DFT results

formula  space group  system  functional  result
BiSnAg6  P4/mmm  -  PBEsol  cell volume per atom 18.9 Å³/atom
GaIr2YCa  C2  neutral iridium vacancy, 35-atom simulation cell  r2SCAN  maximum host-atom displacement 0.138 Å